Within r²SCAN, CaNi5 (space group Imma, orthorhombic) is found to have a DOS at EF of 0.87 per eV per atom.

SmOs4B4 (space group P42/n, tetragonal) was studied in r²SCAN, where its DOS at EF equals 0.73 per eV per atom.

Within r²SCAN, Ti5GaAs2 (space group I4/mcm, tetragonal) is found to have a DOS at EF of 0.53 per eV per atom.

Within r²SCAN, Y3CAs (space group Cmcm) is found to have a DOS at EF of 0.44 per eV per atom.

Within r²SCAN, Ba2AuSi (space group Cmcm, orthorhombic) is found to have a DOS at EF of 0.60 per eV per atom.

Within r²SCAN, Pt2GaSn (space group P21/m, monoclinic) is found to have a DOS at EF of 0.31 per eV per atom.

Within r²SCAN, La3Al (space group Pmmn, orthorhombic) is found to have a DOS at EF of 1.06 per eV per atom.

MgPt3Si2 (space group C2/m, monoclinic) was studied in r²SCAN, where its DOS at EF equals 0.28 per eV per atom.

Within r²SCAN, Sc6Ge2SbSe3 (space group C2/m, monoclinic) is found to have a DOS at EF of 0.21 per eV per atom.

Within r²SCAN+U, CsFeIrO6 (space group P312, trigonal) is found to have a DOS at EF of 0.24 per eV per atom.

Within r²SCAN, Ba2YPtO6 (space group Fm-3m, cubic) is found to have a DOS at EF of 0.46 per eV per atom.

Y4RuIr3 (space group P4/mmm) was studied in r²SCAN, where its DOS at EF equals 0.36 per eV per atom.